Calculated properties

At the r²SCAN+D3(BJ) level, a Bi(Te) center (site 2 of 4) in HfTiSe2Te2 [P3m1, trigonal] (1 in every 12 substituted) shows an a-axis lattice constant of 3.746 Å, a lattice parameter c of 25.85 Å, an average distance from the dopant site to its 3 nearest neighbors of 2.940 Å and a volumetric strain based on volume per atom of -0.060 %. According to r2SCAN, a Sn(Ge) center (site 1 of 2) in La8Ge5Te [I-4, tetragonal] (1 in every 10 substituted) has an a-axis lattice constant of 9.483 Å, a lattice parameter c of 9.425 Å, an average distance from the dopant site to its 8 nearest neighbors of 3.325 Å and a volumetric strain based on volume per atom of 1.251 %. At the r2SCAN level, H substituting for O (site 1 of 3) in Sr3Fe2O7 [I4/mmm] (1 in 28) shows an a-axis lattice constant of 3.852 Å, a lattice parameter c of 19.97 Å, an average distance from the dopant site to its 2 nearest neighbors of 1.937 Å and a volumetric strain based on volume per atom of 0.452 %. At the r2SCAN level, Y11ScPd2Ni2 [Pm] (far pair) shows an a-axis lattice constant of 9.388 Å, a b lattice parameter of 9.679 Å, a lattice parameter c of 9.454 Å and a minimum Sc–Sc separation of 5.174 Å.